Calculated properties

Within r2SCAN meta-GGA, an ordered alloy with S on 1 of 16 Ru sites in Ru (space group P63/mmc) (neutral Ru15S cell of symmetry Pm, in tension along [0001], other stresses relaxed) (remark: the cell distorts with no load, and only one orientation of that was followed) is found to have a distance between the Ru-S neighbours that the load stretches most (at 0% tensile strain) of 2.728 Å, a distance between the Ru-S neighbours that the load stretches most (at 1% tensile strain) of 2.778 Å, a distance between the Ru-S neighbours that the load stretches most (at 2.5% tensile strain) of 2.843 Å, a distance between the Ru-S neighbours that the load stretches most (at 5% tensile strain) of 2.948 Å, a distance between the Ru-S neighbours that the load stretches most (at 7.5% tensile strain) of 3.047 Å and a distance between the Ru-S neighbours that the load stretches most (at 8.8% tensile strain) of 3.099 Å.